* Ru3Cr (space group Pmmn), (001) facet, 4.6 Å thick: optB88-vdW (remark: doubtful: it includes the strain energy of another functional's geometry) specific surface energy 2.88 J m-2
* Zn4MgS3Te2 (space group R3m): HSE06 formation energy from the elements -0.82 eV atom⁻¹
* AuCuSn2 (space group R-3): PET-MAD-S 1.6 (machine-learned potential) formation energy from the elements -0.05 eV atom⁻¹
* TiHf4N5 (space group I4/m): PET-OMAD-S (machine-learned potential) formation energy from the elements -1.93 eV atom⁻¹
* Bi2ScS4Cl (space group C2/m): PBEsol lattice parameter a 12.24 angstrom, b 3.832 angstrom, c lattice constant 8.377 angstrom, calculated density 5.845 g/cm^3, mean nearest-neighbor separation 2.658 angstrom, β angle of the conventional unit cell 115.0 degrees
* Fe4Mo (space group I4/m), (110) facet, 13.5 Å thick: EAM (force field) specific surface energy 1.76 J m-2
* 2H-tin(IV) sulfide (space group P-3m1), Cr_{Sn} center, substituted fraction x = 1/9: EV93 (remark: doubtful) total spin magnetic moment of the cell 2.073 μB
* SnAu3La3Mg2 (space group Amm2), (010) facet, 19.6 Å thick: MACE-MPA-0 (machine-learned potential) specific surface energy 0.93 J m-2
* CrTlO2Cl2 (space group Pmm2): vdW-DF2 total magnetic moment per atom 0.50 μB/atom
* Bi4Pt2RbCs3 (space group Amm2): PET-OMat-S (machine-learned potential) volume per atom 42.6 Å³ per atom
* Zr3Ta2AlC2 (space group P3m1), (11-20) surface, 7.9 Å film: MGGAC density of electronic states g(E) within roughly 0.2 eV on either side of the Fermi level 0.614 states/eV per atom
* Ga4Rh (space group P-42_1c): LDA density of electronic states g(E) within roughly 0.2 eV on either side of the Fermi level 0.282 states/eV per atom
* CoTiP (space group Pnma), (010) facet, 5.3 Å thick: HSEsol work function φ 4.36 eV
* YTe2 (space group P4/nmm), neutral Te_{Y} center, yttrium-rich, 24 atoms/cell: r2SCAN+rVV10 (remark: doubtful: the cell's symmetry or starting geometry may have kept it from a lower structure) E_f 7.44 eV
* Al2GaSb3 (space group Cc): HSE06 smallest interatomic separation 2.660 angstrom
* ZnLa3N, (11-20)-oriented film, ~11 Å thick, indexed on the ordered crystal's axes, outermost La replaced by Lu: PBEsol mean nearest-neighbor separation 2.516 angstrom, thickness between the outermost atoms 8.910 angstrom, shortest interatomic distance between a substituted site and the remainder of the film 2.125 angstrom